Calculations on an F atom (bonded to Mo, and to Al of the surface) of intact adsorbed MoF6 on amorphous Al2O3 with 7.2 F per nm² (coverage 0.90 per nm²) with r²SCAN ΔSCF on r²SCAN+rVV10 geometries (remark: its lab check passed, but had no case like this; one small patch, and a learned potential made the glass; the surface is metastable, as it has a lower form; at best metastable, as a reacted form is lower; less sure, as electrons probably drifted into a level that the hole pulls down) yield a core-level F 1s binding energy (from the vacuum level of the adsorbate-free surface, calibrated to one measured line) of 693.84 eV.